Formula; Space group; Functional; Result
LaLuAl2O6; P4/mmm; GGA-PBEsol; volume 10.2 Å³/atom
orthorhombic Pt₃Ni₃Co₄; Cmmm; HSE; "density of states within about 0.4 eV of the Fermi level 0.382 states/eV per atom; spin polarisation near the Fermi level -46.90 %; largest spin moment on one atom 2.275 μB"